Simulation summary

compound  symmetry  theory  remark  ΔH_mix relative to HfZrPtS6 (Cm) and HfZrPtTe6 (Cm) [meV/atom]
HfZrPtTe4S2  Cm  LAK  doubtful: it includes the strain energy of another functional's geometry  131.0